DFT results

With HSE06 + SOC, we obtain for Si0.03125Ge0.96875/GaAs0.75Sb0.25 on Ge(110) a valence band offset E$_{v}$(first layer) − E$_{v}$(second layer) of 0.180 eV, a calculated band gap of the first layer of 0.724 eV and a calculated band gap of the second layer of 0.961 eV.
With r²SCAN+rVV10, we obtain for P-6m2 GaSe(0001) on Pnnm Bi2O2S(110) an ideal work of separation of 0.272 J/m², a minimum distance across the interface d$_{min}$ of 3.46 Å and an interface dipole potential of -0.0287 eV.
Calculations on ZnPtF$_{6}$(01$\bar{1}$2) (R$\bar{3}$) deposited on LaAlO$_{3}$(10$\bar{1}$4) (R$\bar{3}$c) with r²SCAN+rVV10 with HSE06 band edges yield a valence band offset E$_{v}$(film) − E$_{v}$(substrate) of -1.07 eV and a conduction band offset E$_{c}$(film) − E$_{c}$(substrate) of -2.04 eV.
With r²SCAN+rVV10, we obtain for SrO(100) (Fm$\bar{3}$m) with a MgO(100) (Fm$\bar{3}$m) overlayer an ideal work of separation of 0.510 J/m², a minimum distance across the interface d$_{min}$ of 2.20 Å and an interface dipole potential of 0.823 eV.
Calculations on CdSnAs$_{2}$(110) (I$\bar{4}$2d) with a PbF$_{2}$(110) (Fm$\bar{3}$m) overlayer with r²SCAN+rVV10 yield an ideal work of separation of 0.707 J/m², a minimum distance across the interface d$_{min}$ of 2.06 Å and an interface dipole potential of -0.862 eV.
With r²SCAN+rVV10, we obtain for C(100) (Fd$\bar{3}$m) with a CaS(100) (Fm$\bar{3}$m) overlayer a minimum distance across the interface d$_{min}$ of 1.83 Å.
Calculations on K$_{2}$PdCl$_{6}$(111) (Fm$\bar{3}$m) with a MgF$_{2}$(110) (P4$_{2}$/mnm) overlayer with r²SCAN+rVV10 yield an ideal work of separation of 0.281 J/m², a minimum distance across the interface d$_{min}$ of 2.71 Å and an interface dipole potential of 0.738 eV.
Calculations on In0.5625Ga0.4375As/In0.5625Ga0.4375P on InP(001) with HSE06 + SOC yield a conduction band offset E$_{c}$(second layer) − E$_{c}$(first layer) of 0.489 eV, a valence band offset E$_{v}$(first layer) − E$_{v}$(second layer) of 0.269 eV, a calculated band gap of the first layer of 0.601 eV and a calculated band gap of the second layer of 1.36 eV.
With r²SCAN+rVV10 with HSE06 band edges, we obtain for the Au(111) (Fm$\bar{3}$m)/GdScO$_{3}$(001) (Pnma) interface, lattice match 2 (remark: this method failed a lab check: a barrier's change between two metals on one substrate; 4f levels left out) an n-SBH of 3.74 eV and a p-SBH of 2.54 eV.
Calculations on NaCl(100) (Fm$\bar{3}$m) deposited on CaZn$_{2}$As$_{2}$(10$\bar{1}$1) (P$\bar{3}$m1) with r²SCAN+rVV10 with HSE06 band edges yield a valence band offset E$_{v}$(film) − E$_{v}$(substrate) of -4.56 eV and a conduction band offset E$_{c}$(film) − E$_{c}$(substrate) of 0.911 eV.
Calculations on the Pd$_{2}$Si(10$\bar{1}$0) (P$\bar{6}$2m)/HgCdO$_{2}$(100) (C2/m) interface with r²SCAN+rVV10 with HSE06 band edges (remark: this method failed a lab check: a barrier's change between two metals on one substrate) yield an n-SBH of 0.375 eV and a p-SBH of 1.48 eV.
With r²SCAN+rVV10 with HSE06 band edges, we obtain for AlP(110) (F$\bar{4}$3m) deposited on GdTaO$_{4}$(001) (P2/c) (remark: 4f levels left out) a valence band offset E$_{v}$(film) − E$_{v}$(substrate) of 3.23 eV and a conduction band offset E$_{c}$(film) − E$_{c}$(substrate) of -0.103 eV.